First-principles data

monoclinic HgP4 (P2_1/c), (010) face, 15.6 Å thick layer by LAK => ionization potential 5.23 eV
monoclinic FeSiO3 (C2/c), (001) face, 9.9 Å thick layer by PBE0 => ionization potential 6.27 eV
trigonal ordered InSe0.5S0.5 (P-3m1), sheet, 1-layer slab by r²SCAN+D3(BJ) (remark: doubtful) => ionization potential 6.41 eV
orthorhombic ordered Cd0.5Hg0.5Te (Pmc2_1), (110) face, 4.0 Å thick layer by PBEsol => ionization potential 5.18 eV
gamma-Y2Si2O7, (010) face, 10.8 Å thick layer by LDA => ionization potential 6.71 eV
monoclinic ordered MoSe0.5S1.5 (Cm), sheet, N = 2 layers by vdW-DF-C09 (remark: doubtful) => ionization potential 5.47 eV
tetragonal CaLi2SiO4 (I-42m), (100) face, 5.0 Å thick layer by r2SCAN => ionization potential 6.83 eV
zabuyelite (Li2CO3), (001) face, 8.7 Å thick layer by PBE => ionization potential 6.01 eV
monoclinic MgGeO3 (C2/m), (001) face, 11.5 Å thick layer by PBE => ionization potential 6.29 eV
monoclinic HSnPO3 (Cc), sheet, N = 2 layers by r²SCAN+rVV10 => ionization potential 6.19 eV
cristobalite-type GeO2 (P4_12_12), (001) face, 10.8 Å thick layer by rSCAN => ionization potential 8.40 eV
Sn3S4Se2 (C2/m), sheet, 1 layer by HSE06@PBE => ionization potential 6.63 eV
monoclinic Bi5SbTe9 (Cm), sheet, N = 2 layers by r²SCAN+D3(BJ) (remark: doubtful) => ionization potential 5.18 eV
trigonal SnRb2F6 (P-3m1), (11-20) face, 9.3 Å thick layer by PW91 => ionization potential 7.97 eV
PbSnSSe (R3m), (11-20) surface, 4.3 Å film by PBE => ionization potential 4.71 eV
tetragonal TlCsClI (P4mm), (110) face, 10.2 Å thick layer by r2SCAN => ionization potential 5.05 eV
trigonal ordered AlP0.5As0.5 (P3m1), (11-20) face, 11.8 Å thick layer by PBE => ionization potential 5.55 eV
Ge2BiSb3Te8 (Pm), sheet, 1 layer by vdW-DF-cx (remark: doubtful) => ionization potential 4.63 eV
chalcopyrite InCuS2 (I-42d), (110) face, 7.9 Å thick layer by PBE+D3 => ionization potential 5.09 eV [observed: InCuS2 (I-42d): ionisation energy 5.05 eV]
rhombohedral Sb2STe2 (R3m), sheet, N = 2 layers by LDA (remark: doubtful) => ionization potential 4.53 eV
orthorhombic Zn5S3SeTe (Imm2), (100) face, 7.9 Å thick layer by LDA => ionization potential 5.25 eV
monoclinic ordered Mg0.8Zn0.2O (C2/m), (110) face, 11.3 Å thick layer by PBEsol => ionization potential 5.09 eV
Ge3C (R3m), (11-20) surface, 3.7 Å film by PBEsol => ionization potential 4.64 eV
B1 CaTe, (110) face, 8.9 Å thick layer by PBEsol => ionization potential 4.43 eV